Simulation summary

Co3Mn (Pmmn) | r2SCAN meta-GGA | Im ε_inter at ħω = 0.5 eV 86 | Im ε_inter at ħω = 0.75 eV 44 | Im ε_inter at ħω = 1 eV 32 | Im ε_inter at ħω = 1.25 eV 30 | Im ε_inter at ħω = 1.5 eV 28 | Im ε_inter at ħω = 2 eV 24
Si5Sr3 (Fdd2) | r2SCAN meta-GGA | Im ε_inter at ħω = 3 eV 11 | Im ε_inter at ħω = 5 eV 8.1
Ag4GaSn (Imma) | r2SCAN meta-GGA | Im ε_inter at ħω = 3 eV 11 | Im ε_inter at ħω = 5 eV 3.6
ordered Sr2.5Ca0.5Zn2 (P4/mmm) | r2SCAN meta-GGA | Im ε_inter at ħω = 0.5 eV 68 | Im ε_inter at ħω = 0.75 eV 40 | Im ε_inter at ħω = 1 eV 23 | Im ε_inter at ħω = 1.25 eV 18 | Im ε_inter at ħω = 1.5 eV 11 | Im ε_inter at ħω = 2 eV 7.6
Sc6MnIn2 (P-62m) | r2SCAN meta-GGA | Im ε_inter at ħω = 3 eV 11 | Im ε_inter at ħω = 5 eV 5.4
Ag4CaMg8 (I4/mmm) | r2SCAN meta-GGA | Im ε_inter at ħω = 0.5 eV 164 | Im ε_inter at ħω = 0.75 eV 58 | Im ε_inter at ħω = 1 eV 37 | Im ε_inter at ħω = 1.25 eV 19 | Im ε_inter at ħω = 1.5 eV 13 | Im ε_inter at ħω = 2 eV 8.1
Y2Ni4InSi3 (P-4m2) | r2SCAN meta-GGA | Im ε_inter at ħω = 0.5 eV 67 | Im ε_inter at ħω = 0.75 eV 35 | Im ε_inter at ħω = 1 eV 20 | Im ε_inter at ħω = 1.25 eV 15 | Im ε_inter at ħω = 1.5 eV 11 | Im ε_inter at ħω = 2 eV 13
Pt3Sr2Zn (P63/mmc) | r2SCAN meta-GGA | Im ε_inter at ħω = 3 eV 13 | Im ε_inter at ħω = 5 eV 6.1
Sc3Cu4Si2 (P-62m) | r2SCAN meta-GGA | Im ε_inter at ħω = 3 eV 12 | Im ε_inter at ħω = 5 eV 9.9
IrLa6Rh (P-31c) | r2SCAN meta-GGA | Im ε_inter at ħω = 0.5 eV 64 | Im ε_inter at ħω = 0.75 eV 48 | Im ε_inter at ħω = 1 eV 39 | Im ε_inter at ħω = 1.25 eV 31 | Im ε_inter at ħω = 1.5 eV 25 | Im ε_inter at ħω = 2 eV 15
MgRhAg2 (P4/mmm) | r2SCAN meta-GGA | Im ε_inter at ħω = 3 eV 12 | Im ε_inter at ħω = 5 eV 4.0
NaSrPt6B2 (P6/mmm) | r2SCAN meta-GGA | Im ε_inter at ħω = 3 eV 10 | Im ε_inter at ħω = 5 eV 5.3
Ca3Au3Sn2 (Cmcm) | r2SCAN meta-GGA | Im ε_inter at ħω = 3 eV 7.9 | Im ε_inter at ħω = 5 eV 5.2
Al4NiSr (Pmma) | r2SCAN meta-GGA | Im ε_inter at ħω = 0.5 eV 20 | Im ε_inter at ħω = 0.75 eV 21 | Im ε_inter at ħω = 1 eV 27 | Im ε_inter at ħω = 1.25 eV 35 | Im ε_inter at ħω = 1.5 eV 35 | Im ε_inter at ħω = 2 eV 28
GeBSe4 (I41/a) | r2SCAN+rVV10 | Im ε_inter at ħω = 3 eV 1.9 | Im ε_inter at ħω = 5 eV 6.3
L12 ZrIr3 (Pm-3m) | r2SCAN meta-GGA | Im ε_inter at ħω = 3 eV 25 | Im ε_inter at ħω = 5 eV 14